Simulation summary

r2SCAN+U gives Co2As2O7 [P1] a ⟨q_Bader⟩(Co) of 1.49 e, a ⟨q_Bader⟩(As) of 2.88 e and a ⟨q_Bader⟩(O) of -1.25 e.

r2SCAN+rVV10 predicts that C16H13N3O5 [P2_1] has a hole effective mass along a of 1.6 m_0.

r²SCAN predicts that Zr2V3Mo [R-3m] has a volume of 17.0 Å3/atom.

r2SCAN+rVV10 gives BiSn5Se6 [C2/m] a mean Bi Bader volume of 25.7 Å³, a mean Sn Bader volume of 24.0 Å³ and a mean Se Bader volume of 29.7 Å³.